r²SCAN predicts that BaPtBiO6 [P312] has a lattice parameter along the a axis of 5.446 Å and a cell parameter along the c axis of 5.763 Å.
PBEsol gives Al3 Co2 Mn1 [P4/mmm] a lattice parameter along the a axis of 2.817 Å, a cell parameter along the c axis of 8.808 Å, a D$_{calc}$ of 6.028 g/cm^3, a nearest-neighbor distance averaged over all atoms of 2.458 Å and a minimum interatomic distance of 2.441 Å.
r²SCAN gives Sr substituting for La in MgLa2GeO6 [R-3] (1 in 6) a lattice parameter along the a axis of 5.523 Å, a cell parameter along the c axis of 13.34 Å, a mean distance between the dopant and its 3 nearest neighbours of 2.538 Å and a relative change in volume per atom of 0.100 %.
r²SCAN+rVV10 gives Mo1 Se8 V3 [Pm] a lattice parameter along the a axis of 5.784 Å, a cell length b of 3.323 Å and a cell parameter along the c axis of 12.89 Å.
PBEsol predicts that indium at the tungsten position (site 2 of 2) in gamma-WO$_3$ (1 in every 8 substituted) has a lattice parameter along the a axis of 7.786 Å, a cell length b of 7.690 Å, a cell parameter along the c axis of 10.96 Å and a relative change in volume per atom of 5.145 %.
r²SCAN gives germanium at the indium position in Au1 In2 La3 Mg1 Pt2 [Amm2] (1 in every 8 substituted) a lattice parameter along the a axis of 4.175 Å, a cell length b of 13.44 Å, a cell parameter along the c axis of 7.732 Å, a mean distance between the dopant and its 12 nearest neighbours of 3.217 Å and a relative change in volume per atom of -0.845 %.
r²SCAN gives antimony at the sulfur position (next to 2 Sn and 1 Zr) in a sheet of S2 Sn1 Te2 Zr1 (1 in every 12 substituted) a lattice parameter along the a axis of 3.806 Å, a cell length b of 6.991 Å, an out-of-plane distance between the outermost atoms of 3.853 Å, a mean distance between the dopant and its 3 nearest neighbours of 2.904 Å and an areal strain based on area per atom of 1.225 %.
r²SCAN predicts that Ti6AlAs2 [P-62m] has a lattice parameter along the a axis of 6.840 Å and a cell parameter along the c axis of 3.628 Å.